According to Boltzmann equation in r²SCAN, ε-lutetium sulfide has a coherence fraction κ_C/(κ_P + κ_C) at 300 K from r2SCAN BTE calculations of 2.03 %, a κ_L anisotropy (max/min) at 300 K from the r²SCAN phonon BTE of 1.29, a lattice contribution to the thermal conductivity along the least conducting axis at 300 K, calculated by solving the BTE with the r²SCAN functional of 5.93 W/m-K, a mean relative phonon linewidth at 300 K (BTE, r2SCAN) of 1.73 % and a mean phonon thermal conductivity at 300 K calculated with the r2SCAN functional of 6.5 W/m-K. At the the bands' velocities (r²SCAN, with PBEsol's spin-orbit correction) level, trigonal scandium hafnium nitride (Sc₂HfN₃) (P3̄m1, #164) shows a plasma energy ħω_p calculated with r2SCAN, including any SOC shift of 5.35 eV. According to r2SCAN, the (2-1-12) surface of Hf6ON2 (P-31m) has a WF of 2.99 eV. At the r2SCAN level, cubic magnesium peroxide shows a mean atomic volume of 9.4 A^3/atom.